First-principles data

[r²SCAN] Pb2VO2F5 (P-1): bulk/shear modulus ratio = 3.09, longitudinal wave speed cL = 3.43 km s⁻¹, shear wave velocity = 1.63 km s⁻¹, average sound velocity = 1.84 km s⁻¹, Debye characteristic temperature = 224 K, minimum phonon thermal conductivity = 0.63 W/mK